DFT results

Mn2CuLiO4 in P-1, triclinic, -3.6% biaxial strain parallel to (001) | GGA-PBE (remark: doubtful: the cells may differ in a second way, such as a distortion that only some of them made, so their differences needn't come from the stated change) | volume per atom 11.1 Å3/atom
Ga2InScO6 in P3m1, trigonal, at 2 GPa | GGA-PBEsol (remark: without LO-TO splitting) | highest Γ-point phonon frequency 721 cm⁻¹
CuPtTi2 in P4/mmm, tetragonal | RPBE | volume per atom 15.6 Å3/atom
MgPbSSe in P4/mmm, tetragonal | GGA-PBEsol | wavenumber of the lowest-lying optical phonon at the Brillouin zone centre (negative if imaginary) -116.1 cm⁻¹